## C9H5N (P-1), at 2 GPa
RS-DDH results
computed VBM–CBM gap: 4.79 eV